At the DFT (PBE) level, Ni2Cu3 (C2/m, No. 12) shows a unit cell dimension a of 7.961 Å, a b-axis lattice constant of 3.595 Å, a c-axis length of 5.639 Å, a volumetric mass density of 8.891 g cm⁻³, an average distance from each atom to its closest neighbor of 2.518 Å and a conventional unit cell angle β of 134.5 °.
According to r2SCAN meta-GGA, a S-for-N substitution (S(N)) (site 3 of 3) in HfTi4N5 (R-3m, No. 166) (5% S) has a unit cell dimension a of 3.067 Å, a c-axis length of 37.53 Å, a ⟨d⟩ from the doped site to its 6 NNs of 2.381 Å and a ΔV_atom/V_atom of 2.649 %.
At the PET-OMat-S (machine-learned potential) level, neutral B on the Al site (B(Al)) (site 2 of 2) in InAlBN3 (Cm, No. 8) (36-atom cell, from the pure elements) shows a defect formation enthalpy ΔHf of 1.2 eV.
According to DFT (PBEsol), Fe3Co2Ni3 (Pm, No. 6) has an average bond length from Co to its 12 closest atoms of 2.466 Å and an average bond length from Ni to its 12 closest atoms of 2.471 Å.
According to r2SCAN meta-GGA, a neutral Na vacancy (V(Na)) in NaLiTaNbO6 (R3, No. 146) (40-atom cell, from the pure elements) (remark: doubtful: it includes the strain energy of another functional's geometry) has a defect formation enthalpy ΔHf of 5.1 eV.
At the PET-OMat-S (machine-learned potential) level, Ti4CN3 (C2/m, No. 12) shows a frequency of the lowest Γ-point optical mode (negative values denote imaginary frequencies) of 193.9 cm⁻¹.
At the revPBE+D3 level, the (0 1 0) face of CaCdS2O8 (Amm2, No. 38) (10.4 Å film) shows an EA of 3.4 eV.
At the rev-vdW-DF2 level, K substituting for Ba in BaPd2As2 (P4/mmm) (25% K) shows an electronic DOS in a window of about ±0.4 eV centered on the Fermi energy of 0.621 states/eV per atom.
According to PET-OMat-S (machine-learned potential), the (11-20) face of PdTeSe (P3m1, No. 156) (9.8 Å film) has a γ_surf of 0.6 J m⁻².
According to DFT (PBE), the (1 0 0) face of silicon(IV) oxide (I4_1/amd, No. 141) (5.3 Å film) has an average distance from each atom to its closest neighbor of 1.694 Å, a height difference between the highest and lowest nuclei in the film of 4.124 Å and a shortest interatomic distance d_min of 1.635 Å.
According to DFT (PBE), the (1 1 0) face of Sc2GaAlN4 (P4/mmm, No. 123) (4.3 Å film) (remark: doubtful: it includes the strain energy of another functional's geometry) has a γ_surf of 0.9 J m⁻².
At the HSE06 hybrid DFT level, neutral As on the Sb site (As(Sb)) in Ga6P3Sb2As (P1, No. 1) (48-atom cell) shows a computed widest gap in the density of states around EF of 1.254 eV and a computed occupied-unoccupied gap of 1.254 eV.
According to DFT (PBEsol), Na2LiNi3O6 (P-1) has an atomic volume of 9 Å³ per atom.
At the PET-MAD-S 1.6+D3(BJ) (machine-learned potential) level, CdTiCl6 (C2, No. 5) shows an atomic volume of 25 Å³ per atom.
According to DFT (PBE), I substituting for S in WMo3S2Te6 (P-6m2) (1 in 6) (remark: doubtful) has a net spin magnetic moment per cell of 0.000 Bohr magnetons and a largest local spin magnetic moment μ_spin of 0.000 Bohr magnetons.
At the DFT (PBEsol) level, neutral Ge on the Si site (Ge(Si)) in WGeSi (Cmcm, No. 63) (36-atom cell) shows an electronic DOS in a window of about ±0.4 eV centered on the Fermi energy of 0.202 states/eV per atom.
According to r²SCAN+D3(BJ), a sheet of Mg2H2O3 (P-3m1) (2 layers) has a geometric thickness (center to center of the outermost atoms) of 13.65 Å and an average spacing between adjacent layers of 7.232 Å.
At the DFT (PBE) level, the (0001) face of Ag3Cd (P6_3/mmc, No. 194) (4.7 Å film) shows an electronic DOS in a window of about ±0.2 eV centered on the Fermi energy of 0.361 states/eV per atom.
According to DFT (PBE), a Mn-for-Ti substitution (Mn(Ti)) in ZrTi2N3 (P-3m1, No. 164) (1 in 8) has an electronic DOS in a window of about ±0.4 eV centered on the Fermi energy of 0.437 states/eV per atom, a near-EF spin polarization of 9.95 %, a net spin magnetic moment per cell of 3.865 Bohr magnetons and a largest local spin magnetic moment μ_spin of 3.784 Bohr magnetons.
According to DFT (PBE), HgReO3 (Pm-3m, No. 221) has an atomic volume of 12 Å³ per atom.
According to DFT (PBEsol), a P-for-C substitution (P(C)) in TiMo3CN3 (P3m1, No. 156) (1 in 4) has an electronic DOS in a window of about ±0.4 eV centered on the Fermi energy of 0.370 states/eV per atom.
According to DFT (PBEsol), the (0 0 1) face of TiCu2 (Cmcm, No. 63) (8.7 Å film) has a vacuum work function of 4.6 eV.
According to DFT (PBEsol), Ga4As3N (P-43m) has a Hill shear modulus of 43.82 GPa, a Hill-averaged Young's modulus of 112.0 GPa and a mixing energy relative to GaAs and GaN in the F-43m structure of 200.6 meV atom⁻¹.
According to DFT (PBEsol), the (1 1 0) face of B2 NiMn (16.3 Å film) has a vacuum work function of 4.7 eV.